compound & symmetry & system & functional & remark & VBM depth below vacuum [eV] \\
\hline
B-type erbium oxyorthosilicate & - & (20$\bar{1}$) face, O-terminated, with O beneath, from the bulk band edges & HSE06 & 4f levels left out & 7.5 \\
ordered CuIn$_{0.5}$Ga$_{0.5}$S$_2$ & I$\bar{4}$, #82 & (101) face, Cu-terminated, with S and Cu beneath, from the bulk band edges & r2SCAN & - & 5.3 \\
U(P$_2$S$_6$)$_2$ & I4$_1$/a, #88 & (110) face, terminated by a half-occupied layer of S, with a half-occupied layer of S, S, P, P, S, S, S, U, S, S, S, P, P, S and 2 S beneath, from the bulk band edges & HSE06 & - & 7.1 \\
MnInAlTe4 & I-4 & (100) surface, ending in half a plane of Te over MnInAl, from the bulk band edges & r²SCAN+rVV10 & - & 6.0 \\
Be2(BO3)F & R-3c & (10-110) surface, ending in half a plane of F over O, from the bulk band edges & HSE06 & - & 10.2 \\
Ba$_7$Ir$_6$O$_{19}$ & C2/m, #12 & (111) face, O-terminated, with Ba beneath, from the bulk band edges & r2SCAN & - & 3.0 \\
Sc$_2$WO$_6$ & P4$_2$/mnm, #136 & (110) face, O-terminated, with 2 O beneath, from the bulk band edges & HSE06 & - & 8.3 \\
InSb$_2$S$_4$F & C2/m, #12 & (001) face, S-terminated, with In beneath, from the bulk band edges & r²SCAN+rVV10 & - & 5.9 \\
LaC6N9 & Cmcm & (021) surface, ending in N over 2 C, 2 N, N and 2 C, from the bulk band edges & r2SCAN & - & 7.4 \\
hexagonal MnMg3H7 & P63/mmc & (10-10) facet, terminated by Mg2H3 over 4 H, from the bulk band edges & HSE06 & - & 4.4 \\
Li$_2$SeO$_4$·H$_2$O & P2$_1$, #4 & (001) face, H-terminated, with O beneath, from the bulk band edges & HSE06 & - & 8.8 \\
Th2N2Te & I4/mmm & (101) surface, ending in Th over N, from the bulk band edges & r2SCAN & - & 3.0 \\
barium nitridoborate (Ba$_3$B$_2$N$_4$) & P2$_1$2$_1$2$_1$, #19 & (011) face, terminated by a half-occupied layer of Ba$_2$N$_2$, with Ba beneath, from the bulk band edges & r2SCAN & - & 3.0 \\
Mg3BN3 & P4/mmm & (100) surface, ending in half a plane of Mg2N over MgBN2, from the bulk band edges & r2SCAN & - & 2.9 \\
ordered WSe$_{1.5}$S$_{0.5}$ & P$\bar{6}$m2, #187 & (0001) face, Se-terminated, with W, Se, Se, W, Se and Se beneath, from the bulk band edges & r²SCAN+rVV10 & - & 5.1 \\
triclinic ruthenium tetraphosphide & - & (22$\bar{1}$) face, terminated by 2 P, with Ru$_3$P$_8$ beneath, from the bulk band edges & r2SCAN & - & 5.4 \\